DFT results

The reaction O-H* + HfCp2Me2 → O-Hf(C5H5)2Me* + CH4 (HfCp2Me2 = bis(cyclopentadienyl)dimethylhafnium) at a full inhibitor layer of butylphosphonic acid (bound by BuPO3H2 + OH* → PC4H10O3* + H2O; 3.4 per nm²), less one molecule per cell, on amorphous SiO₂ with 4.1 OH per 100 Å² of surface (1.45 nm² supercell, gas pressure 10 Pa) was studied in transition-state theory on rev-vdW-DF2//r²SCAN+rVV10 (remark: not checked against measurements; a higher saddle may lie on the way; a spectator ligand has slipped on or left its metal; one patch of a glass that a learned potential made; the slab has a lower form; with estimated vibrations), where its log10(r_net / s⁻¹) per site at 150 °C, competing reactions neglected equals -5.4, its log10(r_net / s⁻¹) per site at 250 °C, competing reactions neglected equals -5.1 and its log10(r_net / s⁻¹) per site at 350 °C, competing reactions neglected equals -4.8.
The reaction [C2H3O2]* + Ru(EtCp)(dmpd) → dmpd* + [C2H3O2]Ru(EtCp) (Ru(EtCp)(dmpd) = (2,4-dimethylpentadienyl)(ethylcyclopentadienyl)ruthenium) at a full inhibitor layer of acetic acid (bound by AcOH + NH2* → C2H3O2* + NH3; 4.3 per nm²) on NH₂/NH-terminated amorphous Si₃N₄ (4.3 NH₂/nm², 4.3 NH/nm²) (1.16 nm² supercell, gas pressure 10 Pa) was studied in transition-state theory on HSE06-D3(BJ)//r²SCAN+rVV10 (remark: not checked against measurements; from a constrained structure, not a true saddle; its edge-sharing tetrahedra may be unusually reactive; one patch of a glass that a learned potential made; the final products' energy is unknown; the slab has a lower form; with estimated vibrations), where its log10(r_net / s⁻¹) per site at 150 °C, competing reactions neglected equals -59.3, its log10(r_net / s⁻¹) per site at 250 °C, competing reactions neglected equals -48.1 and its log10(r_net / s⁻¹) per site at 350 °C, competing reactions neglected equals -40.5.